Simulation summary

β-N4Si3, silicon-hafnium pair (Si_N–Hf_Si), charge 0, spin 1/2, on the N site with 3 Si at a mean 1.74 Å, about C1 symmetry, nucleus: Si with 4 N at 1.71 to 1.76 Å, 3.49 Å from the atom with the most spin | HSE06 (remark: the isotropic part lacks core polarization) | eigenvalue of A(²⁹Si) closest to zero -9.83 MHz | ²⁹Si hyperfine parameter A2 (principal values ordered by magnitude) -10.1 MHz | ²⁹Si HF tensor principal value Aii (largest in magnitude) -10.9 MHz
beta-CSi, iron atom occupying a silicon lattice site (Fe_Si), 3C, charge state -1, S = 5/2, approximately Td symmetry | HSE06 | total net spin on carbon atoms 0.79 electrons | total net spin on iron atoms 3.95 electrons | total net spin on silicon atoms 0.26 electrons